{"formula": "beryllium oxide", "sg": "P6₃mc", "case": "cleavage on the (0001) plane, wurtzite, asymmetric cut between planes 1.65 Å apart, Be outermost on one half, O on the other", "xc": "r²SCAN", "cleavage stress σ at an opening of 1.4 Å (unrelaxed) [GPa]": 41.0, "cleavage stress σ at an opening of 1.9 Å (unrelaxed) [GPa]": 22.3, "cleavage stress σ at an opening of 2.6 Å (unrelaxed) [GPa]": 6.46, "cleavage stress σ at an opening of 3.6 Å (unrelaxed) [GPa]": 1.61}
{"formula": "monoclinic HfO2", "sg": "P21/c", "case": "Nb on Hf's site next to Sr on Hf's site, in its lowest form at each charge", "xc": "HSE", "remark": "the supercell may bias an open shell's anisotropy; not checked against measurements", "formation energy shift per percent of tensile biaxial (001) strain, q = -2, at E_F = E_V [meV/%]": -300, "dE^f/dε under [100] uniaxial tension, charge state -2, E_F = E_V [meV/%]": -152}
{"formula": "a-GaZnO (Ga:Zn = 5:1)", "case": "Ga atom (neighbours O at 1.88, 1.92, 2.00, 2.01 and 2.03 Å; nearest metal Ga at 2.85 Å; 4.36 Å from the defect) at an O vacancy with two H 2.3 and 2.4 Å away (charge +1; as H2; the missing O was bonded to 3 Ga; the metals nearest to the vacant site are Ga at 1.7 Å, Ga at 2.6 Å, Ga at 2.8 Å, Ga at 2.9 Å and Ga at 3.4 Å)", "xc": "HSE06 on r²SCAN geometries", "remark": "not checked against measurements; a learned potential made the glass; this method's Ga and In couplings were 30 to 70% too small in two measured radicals; the isotropic part lacks core polarization; this form is never the stable one in HSE06", "A_iso(⁶⁹Ga) [MHz]": 67.5, "smallest-magnitude principal value of the ⁶⁹Ga hyperfine tensor [MHz]": 65.1, "intermediate-magnitude principal component of the gallium-69 hyperfine interaction [MHz]": 65.2, "⁶⁹Ga hyperfine principal value (largest in magnitude) [MHz]": 72.3}
{"formula": "(Mg, Si)-codoped w-Al₀.₆₇Sc₀.₃₃N with Mg on 2.08% and Si on 2.08% of cation sites", "case": "σ = 0, single SQS configuration, Al₃₀Sc₁₆SiMgN₄₈", "xc": "r²SCAN+rVV10", "mean q_B(Al) [e]": 2.49, "mean q_B(Sc) [e]": 1.88, "mean q_B(Mg) [e]": 1.69, "mean q_B(Si) [e]": 3.13, "mean q_B(N) [e]": -2.28}